Calculated properties

1. MoOF2* → MoF2* + O* on Mo(111): rev-vdW-DF2 Mo-O bond length in the transition state (breaking bond) 3.55 Å, ν‡ (magnitude of the imaginary frequency, fixed slab) 88 cm^-1, net Bader charge of the adsorbate at the transition state -1.70 e, ΔE_ZPE‡ for the forward reaction -0.02 eV